r2SCAN meta-GGA run on Ta6Mn5Ir (Immm) finished: net moment = 0.00 μB/atom
r2SCAN meta-GGA run on La(CN2)F (Cmcm) finished: electrons per atom (filled shells, La 5d) = 1.1, band centre from the valence band top (filled shells, La 5d) = -4.03 eV, electrons per atom (filled shells, La 4f) = 0.2, band centre from the valence band top (filled shells, La 4f) = -2.86 eV, electrons per atom (filled shells, C 2p) = 1.9, band centre from the valence band top (filled shells, C 2p) = -5.06 eV
r²SCAN+rVV10 run on Cs2PuI2Cl2 (I4/mmm) finished: nearest neighbours (Pu–Cl) = 2.79 Å, nearest neighbours (Pu–I) = 3.20 Å, nearest neighbours (Cs–Cl) = 3.73 Å
r2SCAN meta-GGA run on AgGa(SO4)2 (C2/m) finished: hole mass (at 2° from [10−1]) = 3.8 m_e, hole mass (along b) = 5.6 m_e, hole mass (at 7° from [101]) = 19 m_e
r²SCAN+rVV10 run on FrTl4Br5 (Immm) finished: nearest neighbours (Tl–Br) = 3.25 Å, nearest neighbours (Fr–Br) = 3.40 Å
r²SCAN+U run on MnFeO(BO3) (Pnma) finished: calculated least direct gap = 0.78 eV
r2SCAN meta-GGA run on ScTiRh (P4/nmm) finished: magnetisation = 0.15 T, spin polarisation at Fermi level = 26 %
r²SCAN+rVV10 run on Tl3BiPu2Se6 (C2/m) finished: nearest neighbours (Pu–Se) = 2.92 Å, nearest neighbours (Bi–Se) = 2.95 Å, nearest neighbours (Tl–Se) = 3.26 Å